Simulation summary

We ran HSE06 on C interstitial near the nitrided SiO2/4H-SiC interface on the polar (0001) and (000-1) faces (1.8 Å into the amorphous SiO2 from interface 1, the Si face, (0001), of 4H-SiC against nitrided SiO2, bonded to 1 C + 1 H at charge +2, bonded to 1 C + 2 Si at charge -2) (remark: one site in one model; shallow levels aren't counted; its rebonding leaves an atom further out short of a bond; the defect moves or rebonds away from this site) and found that its most stable defect charge state at the valence-band edge of 4H-SiC is 2 e and its stable defect charge in the n-type limit (E_F = E_CBM) of 4H-SiC is 0.00 e.